Computed values

Crystal, Space group, System, Functional, Result
SnGaCu6, P-6m2, "Zn at the Ga position, 1 in 6", r2SCAN+rVV10, density of states within about 0.4 eV of the Fermi level 0.270 states/eV per atom
Mo2WTa2, Fmmm, -, EAM (force field), volume 16.6 Å³/atom